Calculated properties

WC run on TiCo3(100) slab (#139), 5.3 Å film (remark: doubtful) finished: net magnetic moment μ = 0.71 μ_B/atom
DFT-r2SCAN run on PtAu2Zn (I-4m2), Ag substituting for Pt, 1 in 8 finished: density of electronic states g(E) within roughly 0.4 eV on either side of the Fermi level = 0.247 states/eV per atom